PBEsol predicts that monoclinic Hf₂SiGeO₈ (space group P2/m, monoclinic) has a min. optical phonon freq. at Γ (imag. as negative) of 95.24 1/cm, a mean electronic dielectric constant ε_∞ of 4.492 and a static refractive index n(0) averaged over directions of 2.119.

PBEsol predicts that trigonal ZnGePAs (space group P3m1, trigonal) has a min. optical phonon freq. at Γ (imag. as negative) of 58.08 1/cm.

PBEsol gives marcasite-type FeSe2 (space group Pnnm) (remark: doubtful) a min. optical phonon freq. at Γ (imag. as negative) of 149.3 1/cm.

PBEsol predicts that tetragonal TaGe₂ (tantalum digermanide) (space group I4/mmm, tetragonal) (+2% strain applied along the [100] axis) has a min. optical phonon freq. at Γ (imag. as negative) of 164.6 1/cm.

SevenNet-l3i5+D3(BJ) (machine-learned potential) gives tetradymite-type Sb₂SeTe₂ ((0001) biaxial strain, ε = -1%) a min. optical phonon freq. at Γ (imag. as negative) of 42.47 1/cm.

LDA predicts that a sheet of SbI3 (+1.6% biaxial strain in its plane) has a min. optical phonon freq. at Γ (imag. as negative) of 26.60 1/cm.

CHGNet 0.3.0 (machine-learned potential) predicts that PbHf2SiO8 (space group P2) has a min. optical phonon freq. at Γ (imag. as negative) of 78.74 1/cm.

r2SCAN predicts that tetragonal LaCu₂Si₂ (space group I4/mmm, tetragonal) has a min. optical phonon freq. at Γ (imag. as negative) of 92.99 1/cm.

PBEsol gives a sheet of Hf3TiS8 (-2% biaxial strain in its plane) a min. optical phonon freq. at Γ (imag. as negative) of -81.50 1/cm.

PBE predicts that a 2D form of SnPtSe₄ (+1.2% in-plane uniaxial strain perpendicular to the shortest lattice vector) has a min. optical phonon freq. at Γ (imag. as negative) of 78.14 1/cm.

PET-OMAD-S (machine-learned potential) gives WMo2 (space group P-3m1) (-1.2% uniaxial strain along [0001]) a min. optical phonon freq. at Γ (imag. as negative) of 170.5 1/cm.

GFN1-xTB (tight binding) gives AgCl (space group P63mc) a min. optical phonon freq. at Γ (imag. as negative) of 30.25 1/cm.

EAM (force field) predicts that tetragonal W₂NiAl₅ (space group P4/mmm, tetragonal) has a min. optical phonon freq. at Γ (imag. as negative) of 71.25 1/cm.

r2SCAN predicts that Sr2HfGeO6 (space group Fm-3m) has a min. optical phonon freq. at Γ (imag. as negative) of -77.60 1/cm.

PET-OMat-S (machine-learned potential) predicts that orthorhombic In₄PAs₃ (space group Pmm2, orthorhombic) ((001) biaxial strain, ε = +2.4%) has a min. optical phonon freq. at Γ (imag. as negative) of 52.20 1/cm.

PBE+D3(BJ) gives HfPt2S6 (space group C2/m) a min. optical phonon freq. at Γ (imag. as negative) of -31.33 1/cm.

Experiment gives unstrained LiOH (P4/nmm) a refractive index of 1.46 (at 589 nm). PBE+D3(BJ) predicts that LiOH (space group P4/nmm) (-2.4% uniaxial strain along [110]) has a min. optical phonon freq. at Γ (imag. as negative) of 276.8 1/cm, a mean electronic dielectric constant ε_∞ of 2.376 and a static refractive index n(0) averaged over directions of 1.542.

rVV10 gives hexagonal GeSb4Te7 (space group P-3m1) (-0.8% biaxial strain in the (0001) plane) a min. optical phonon freq. at Γ (imag. as negative) of 12.26 1/cm.

MACE-MPA-0 (machine-learned potential) gives hexagonal MnB₂ (manganese diboride) (space group P6/mmm, hexagonal) ((11-20) biaxial strain, ε = -2.4%) (remark: not the ground state) a min. optical phonon freq. at Γ (imag. as negative) of 388.7 1/cm.

Experimentally, LiTaO3 (R3c) has an electronic permittivity of 4.53 (single crystal, along c, 300 K, infrared reflectivity fit) and a refractive index of 2.1834 (single crystal, at 600 nm). PBEsol predicts that orthorhombic LiTaO₃ (lithium tantalate) (space group Cmcm, orthorhombic) has a min. optical phonon freq. at Γ (imag. as negative) of 66.18 1/cm, a mean electronic dielectric constant ε_∞ of 3.263 and a static refractive index n(0) averaged over directions of 1.806.

PBE gives orthorhombic Ti₂CO₆ (space group C222, orthorhombic) a min. optical phonon freq. at Γ (imag. as negative) of -64.02 1/cm and a mean electronic dielectric constant ε_∞ of 3.763.

r2SCAN predicts that rhombohedral Cu₃TeS₃Cl (space group R3m, rhombohedral) ((0001) biaxial strain, ε = +1.6%) has a min. optical phonon freq. at Γ (imag. as negative) of 54.47 1/cm.

PBE gives wurtzite indium(III) antimonide (+3.6% biaxial (11-20) strain at constant perpendicular cell length) a min. optical phonon freq. at Γ (imag. as negative) of 34.24 1/cm.

PBEsol predicts that a sheet of GaS (on the lattice of GaSe) has a min. optical phonon freq. at Γ (imag. as negative) of 61.94 1/cm.